First-principles data

r2SCAN+rVV10 shifted to the HSE06 gap run on Rb2LiSbS4 [Fddd] finished: index of refraction along a at a wavelength of 589 nm = 2.07, n (E ∥ b, λ = 589 nm) = 2.08, refractive index along the c axis at 589 nm = 2.02
r2SCAN+rVV10 shifted to the HSE06 gap run on Ca(SH)I [P6_3mc] finished: RI at 589 nm (polarization ⊥ c) = 1.95, refractive index along the c axis at 589 nm = 1.94
r2SCAN shifted to the HSE06 gap run on Y2HfO5 [C2/c] finished: index of refraction at 589 nm for light polarized perpendicular to the ab-plane = 1.92, index of refraction along a at a wavelength of 589 nm = 1.96, n (E ∥ b, λ = 589 nm) = 1.99
r2SCAN shifted to the HSE06 gap run on Mg7(HAsO4)4(AsO4)2 [P-1] finished: refractive index n at 30° from [100] (λ = 589 nm) = 1.66, refractive index n for 589 nm light polarised at 38° to the c axis = 1.68, n (λ = 589 nm, E at 40° to b) = 1.70
r2SCAN shifted to the HSE06 gap run on GeIrSe [P21/c] finished: refractive index along the c axis at 589 nm = 4.39, index of refraction for 589 nm light polarized perpendicular to the bc-plane = 4.98, n (E ∥ b, λ = 589 nm) = 5.10
r2SCAN shifted to the HSE06 gap run on Li3Nd2YSe6 [C2/m] finished: index of refraction at 589 nm for light polarized perpendicular to the ab-plane = 2.58, index of refraction along a at a wavelength of 589 nm = 2.72, n (E ∥ b, λ = 589 nm) = 2.72
r2SCAN shifted to the HSE06 gap run on RbUSbO6 [Imma] finished: index of refraction along a at a wavelength of 589 nm = 1.95, n (E ∥ b, λ = 589 nm) = 1.97, refractive index along the c axis at 589 nm = 1.94
r2SCAN shifted to the HSE06 gap run on K3Y3TcO8 [R-3m] finished: RI at 589 nm (polarization ⊥ c) = 1.91, refractive index along the c axis at 589 nm = 1.78
r2SCAN+U shifted to the HSE06 gap run on MnZrO4 [P2/c] finished: n (E ∥ b, λ = 589 nm) = 2.45, refractive index n for 589 nm light polarised at 39° to the c axis = 2.47, refractive index n at 48° from [100] (λ = 589 nm) = 2.62
r2SCAN+rVV10 shifted to the HSE06 gap run on C20H22Mo2N2O8 [P-1] finished: n (λ = 589 nm, E at 37° to b) = 1.76, refractive index n at 52° from [100] (λ = 589 nm) = 1.92, refractive index n for 589 nm light polarised at 32° to the c axis = 2.31
r2SCAN shifted to the HSE06 gap run on Rb3CdNp2O9 [P-3m1] finished: RI at 589 nm (polarization ⊥ c) = 2.17, refractive index along the c axis at 589 nm = 2.19
r2SCAN+U shifted to the HSE06 gap run on FeScO3 [Pnma] finished: index of refraction along a at a wavelength of 589 nm = 2.39, n (E ∥ b, λ = 589 nm) = 2.28, refractive index along the c axis at 589 nm = 2.34
r2SCAN+U+rVV10 shifted to the HSE06 gap run on TlTiVCl6 [C2/c] finished: refractive index n for 589 nm light polarised at 12° to the c axis = 1.95, n (E ∥ b, λ = 589 nm) = 1.96, refractive index n at 12° from [100] (λ = 589 nm) = 2.06
r2SCAN shifted to the HSE06 gap run on LiAgCl2 [I-42d] finished: RI at 589 nm (polarization ⊥ c) = 1.75, refractive index along the c axis at 589 nm = 1.74
r2SCAN shifted to the HSE06 gap run on PtS2 [Pnma] finished: index of refraction along a at a wavelength of 589 nm = 5.07, n (E ∥ b, λ = 589 nm) = 4.98, refractive index along the c axis at 589 nm = 4.65
r2SCAN+rVV10 shifted to the HSE06 gap run on C12H14N2O5 [P-1] finished: n(589 nm) nearly ⊥ bc = 1.53, n (λ = 589 nm, E at 42° to b) = 1.82, refractive index n for 589 nm light polarised at 38° to the c axis = 1.93
r2SCAN+U shifted to the HSE06 gap run on Ba6Co5O15 [P1] finished: refractive index n at 37° from [100] (λ = 589 nm) = 2.29, n (λ = 589 nm, E at 45° to b) = 2.29, n (λ = 589 nm, E at 51° to b) = 2.61
r2SCAN+rVV10 shifted to the HSE06 gap run on C10H11N3O3 [P-1] finished: n (λ = 589 nm, E at 36° to b) = 1.52, refractive index n at 47° from [100] (λ = 589 nm) = 1.93, refractive index n for 589 nm light polarised at 18° to the c axis = 2.18
r2SCAN+rVV10 shifted to the HSE06 gap run on CsTlAsH [P3m1] finished: RI at 589 nm (polarization ⊥ c) = 3.78, refractive index along the c axis at 589 nm = 2.90
r2SCAN shifted to the HSE06 gap with spin–orbit coupling run on SrPb2Br6 [R-3m] finished: RI at 589 nm (polarization ⊥ c) = 2.24, refractive index along the c axis at 589 nm = 2.11
r2SCAN shifted to the HSE06 gap run on Gd3BiO3 [C2/m] finished: refractive index n at 13° from [100] (λ = 589 nm) = 3.09, n (E ∥ b, λ = 589 nm) = 3.62, refractive index n for 589 nm light polarised at 41° to the c axis = 4.00
r2SCAN shifted to the HSE06 gap run on natrochalcite-type RbCu2H3Se2O10 finished: refractive index n for 589 nm light polarised at 26° to the c axis = 1.70, n (E ∥ b, λ = 589 nm) = 1.72, refractive index n at 52° from [100] (λ = 589 nm) = 1.79
r2SCAN+rVV10 shifted to the HSE06 gap run on Y2ScIn3Se6 [C2/m] finished: index of refraction along a at a wavelength of 589 nm = 3.41, n (E ∥ b, λ = 589 nm) = 3.41, index of refraction at 589 nm for light polarized perpendicular to the ab-plane = 3.95
r2SCAN+rVV10 shifted to the HSE06 gap run on C12H16B2Mg [P21/c] finished: n (E ∥ b, λ = 589 nm) = 1.73, refractive index n for 589 nm light polarised at 16° to the c axis = 1.76, refractive index n at 27° from [100] (λ = 589 nm) = 1.88